Calculated properties

We ran r²SCAN on SrZnGe [P63/mmc, hexagonal] and found that its ρ is 5.11 g/cm3, its decomposition energy (negative if stable) is -97 meV atom⁻¹, its crystal binding energy relative to isolated atoms is 3.01 eV atom⁻¹ and its electronic DOS g(EF) is 0.14 per eV per atom.

When InNbF6 [R-3] is calculated with r2SCAN+rVV10, the ρ is 4.34 g/cm3 and the crystal binding energy relative to isolated atoms is 4.88 eV atom⁻¹.

We ran r2SCAN+rVV10 on ordered GeI1.5Br0.5 [R-3m, rhombohedral] and found that its ρ is 4.88 g/cm3, its decomposition energy (negative if stable) is 12 meV atom⁻¹ and its crystal binding energy relative to isolated atoms is 2.69 eV atom⁻¹.

We ran r²SCAN on YbRu2Si2 [I4/mmm, tetragonal] and found that its ρ is 8.66 g/cm3, its decomposition energy (negative if stable) is -129 meV atom⁻¹, its crystal binding energy relative to isolated atoms is 5.66 eV atom⁻¹ and its electronic DOS g(EF) is 1.16 per eV per atom.

When NaBe2As2 [I4/mmm] is calculated with r2SCAN+rVV10, the ρ is 3.70 g/cm3, the decomposition energy (negative if stable) is 50 meV atom⁻¹, the crystal binding energy relative to isolated atoms is 3.36 eV atom⁻¹ and the electronic DOS g(EF) is 0.16 per eV per atom.

When ZnBeSi4O10 [P2, monoclinic] is calculated with r²SCAN, the ρ is 2.78 g/cm3 and the crystal binding energy relative to isolated atoms is 6.10 eV atom⁻¹.

When BaPd5P3 [Cmcm, orthorhombic] is calculated with r²SCAN, the ρ is 8.04 g/cm3, the decomposition energy (negative if stable) is 3 meV atom⁻¹, the crystal binding energy relative to isolated atoms is 4.37 eV atom⁻¹ and the electronic DOS g(EF) is 0.40 per eV per atom.

We ran r²SCAN on LuFeSn [F-43m] and found that its ρ is 8.62 g/cm3, its decomposition energy (negative if stable) is 336 meV atom⁻¹, its crystal binding energy relative to isolated atoms is 4.20 eV atom⁻¹ and its electronic DOS g(EF) is 1.19 per eV per atom.

We ran r²SCAN on AcOF [R-3m, rhombohedral] and found that its ρ is 8.17 g/cm3, its decomposition energy (negative if stable) is -59 meV atom⁻¹ and its crystal binding energy relative to isolated atoms is 6.55 eV atom⁻¹. As measured, AcOF (Fm-3m) has a density of 8.28 g/cm³ (298 K).

When Ba2Nb5O9 [P4/mmm, tetragonal] is calculated with r²SCAN, the ρ is 6.86 g/cm3, the decomposition energy (negative if stable) is -11 meV atom⁻¹, the crystal binding energy relative to isolated atoms is 6.68 eV atom⁻¹ and the electronic DOS g(EF) is 0.14 per eV per atom.

When LiCu2Ge [Fm-3m] is calculated with r²SCAN, the ρ is 6.91 g/cm3, the decomposition energy (negative if stable) is 16 meV atom⁻¹, the crystal binding energy relative to isolated atoms is 3.48 eV atom⁻¹ and the electronic DOS g(EF) is 0.23 per eV per atom.

We ran r²SCAN on BaH(BH4) [R3m, rhombohedral] and found that its ρ is 2.98 g/cm3 and its crystal binding energy relative to isolated atoms is 3.33 eV atom⁻¹.

When AgNbCl6 [P312] is calculated with r2SCAN+rVV10, the ρ is 3.30 g/cm3, the decomposition energy (negative if stable) is 33 meV atom⁻¹ and the crystal binding energy relative to isolated atoms is 3.55 eV atom⁻¹.

When CsRuPt3P2 [P4/nmm, tetragonal] is calculated with PBEsol, the ρ is 10.48 g/cm3 and the electronic DOS g(EF) is 0.36 per eV per atom.

When Sc2Ru12P7 [P-6] is calculated with r²SCAN, the ρ is 8.68 g/cm3, the decomposition energy (negative if stable) is -28 meV atom⁻¹, the crystal binding energy relative to isolated atoms is 5.90 eV atom⁻¹ and the electronic DOS g(EF) is 0.47 per eV per atom.

We ran optB86b-vdW on K2CaI2F2 [I4/mmm, tetragonal] and found that its ρ is 3.58 g/cm3.

When Pb(SCN)Cl [Pnma, orthorhombic] is calculated with r2SCAN+rVV10, the ρ is 4.88 g/cm3, the decomposition energy (negative if stable) is 173 meV atom⁻¹ and the crystal binding energy relative to isolated atoms is 4.41 eV atom⁻¹.

When CuTaS2 [P63/mmc, hexagonal] is calculated with r²SCAN, the ρ is 7.23 g/cm3, the crystal binding energy relative to isolated atoms is 5.30 eV atom⁻¹ and the electronic DOS g(EF) is 0.034 per eV per atom.

When Al4Si7P5 [P-4m2, tetragonal] is calculated with r²SCAN, the ρ is 2.38 g/cm3, the decomposition energy (negative if stable) is 53 meV atom⁻¹, the crystal binding energy relative to isolated atoms is 4.35 eV atom⁻¹ and the electronic DOS g(EF) is 0.17 per eV per atom.

When LiMnS2 [Pmmn, orthorhombic] is calculated with r²SCAN, the ρ is 3.19 g/cm3, the decomposition energy (negative if stable) is 8 meV atom⁻¹ and the crystal binding energy relative to isolated atoms is 3.84 eV atom⁻¹.

When BaTl2Se [P4/mmm, tetragonal] (NSP calculation) is calculated with r2SCAN+rVV10, the ρ is 7.97 g/cm3, the crystal binding energy relative to isolated atoms is 3.50 eV atom⁻¹ and the electronic DOS g(EF) is 0.322 per eV per atom.

We ran r2SCAN+rVV10 on Zr6RuTe2 [P-62m, hexagonal] and found that its ρ is 7.76 g/cm3, its decomposition energy (negative if stable) is 2 meV atom⁻¹, its crystal binding energy relative to isolated atoms is 5.97 eV atom⁻¹ and its electronic DOS g(EF) is 0.66 per eV per atom.

We ran r²SCAN on CaMg4Pb2Ge [P4/mmm, tetragonal] and found that its ρ is 5.05 g/cm3, its decomposition energy (negative if stable) is 87 meV atom⁻¹, its crystal binding energy relative to isolated atoms is 2.60 eV atom⁻¹ and its electronic DOS g(EF) is 0.34 per eV per atom.

When PtUO4 [C2/m, monoclinic] is calculated with r²SCAN, the ρ is 9.18 g/cm3, the decomposition energy (negative if stable) is 55 meV atom⁻¹ and the crystal binding energy relative to isolated atoms is 6.02 eV atom⁻¹.

We ran r²SCAN on ZnAl2SnAs4 [I-4, tetragonal] and found that its ρ is 4.65 g/cm3, its decomposition energy (negative if stable) is 5 meV atom⁻¹ and its crystal binding energy relative to isolated atoms is 3.36 eV atom⁻¹.

When Sr2Ru2Rh3B4 [Fmmm] is calculated with PBEsol, the ρ is 7.81 g/cm3 and the electronic DOS g(EF) is 0.46 per eV per atom.

When LuNbO4 [I41/amd, tetragonal] is calculated with r²SCAN, the ρ is 6.55 g/cm3, the decomposition energy (negative if stable) is 135 meV atom⁻¹ and the crystal binding energy relative to isolated atoms is 6.98 eV atom⁻¹.

When KSi4(SeH)3Se7 [R3, rhombohedral] is calculated with r2SCAN+rVV10, the ρ is 3.02 g/cm3 and the crystal binding energy relative to isolated atoms is 3.48 eV atom⁻¹.

We ran r2SCAN+rVV10 on Pd4AuTl2Se2 [P4/mmm, tetragonal] and found that its ρ is 11.18 g/cm3, its decomposition energy (negative if stable) is 42 meV atom⁻¹, its crystal binding energy relative to isolated atoms is 3.82 eV atom⁻¹ and its electronic DOS g(EF) is 0.36 per eV per atom.

We ran PBEsol on MgZr2CF4 [P-3m1, trigonal] and found that its ρ is 4.48 g/cm3 and its electronic DOS g(EF) is 0.16 per eV per atom.

When ordered Ga0.5Al1.5O3 [Pna21, orthorhombic] is calculated with r²SCAN, the ρ is 4.45 g/cm3, the decomposition energy (negative if stable) is 19 meV atom⁻¹ and the crystal binding energy relative to isolated atoms is 6.05 eV atom⁻¹.

We ran vdW-DF-cx on CsHBr2Cl2 [C2/m, monoclinic] and found that its ρ is 3.42 g/cm3.